- a shorted capacitor of polar (Pca21) ZrO2 (111) between Ru(0001) electrodes, 6 cation planes thick, hcp Ru strained to fit the film, abrupt single-domain model, polarization counted from cubic fluorite, with 1/2 O removed and 1/2 N added for each outermost cation at its top interface, polarized toward the top interface: PBEsol on r2SCAN+rVV10 geometries (remark: the same calculation in HSE06 missed its lab check) electron Schottky barrier height with polarization pointing away from the interface 1.34 eV, n-type Schottky barrier with polarisation pointing towards the interface 1.23 eV, hole barrier height for polarization directed away from the interface 2.47 eV, E_F − E_V at the interface that the polarisation points towards 2.58 eV
- ferroelectric Pca2_1 HfO2(111) film sandwiched between Ru(0001) electrodes under short-circuit conditions, 6 cation planes thick, hcp Ru strained to fit the film, abrupt single-domain model, polarization counted from cubic fluorite, with 1/2 O added and 1/2 H added for each outermost cation at its top interface, polarized toward the top interface: TASK on r2SCAN+rVV10 geometries (remark: the same calculation in HSE06 missed its lab check) electron Schottky barrier height with polarization pointing away from the interface 2.66 eV, n-type Schottky barrier with polarisation pointing towards the interface 2.95 eV, hole barrier height for polarization directed away from the interface 3.18 eV, E_F − E_V at the interface that the polarisation points towards 2.89 eV
- a shorted capacitor of polar (Pca21) Hf0.5Zr0.5O2 (001) between N-ended TiN(111) electrodes, 8 cation planes thick, ordered alloy, rock-salt TiN strained to fit the film, abrupt single-domain model, polarization counted from cubic fluorite, with 1/2 O added for each outermost cation at its top interface, polarized toward the top interface: PBEsol with a finer k-mesh on r2SCAN+rVV10 geometries (remark: the same calculation in HSE06 missed its lab check; an electrode reconstructed) electron Schottky barrier height with polarization pointing away from the interface 2.00 eV, n-type Schottky barrier with polarisation pointing towards the interface 2.39 eV, hole barrier height for polarization directed away from the interface 2.04 eV, E_F − E_V at the interface that the polarisation points towards 1.65 eV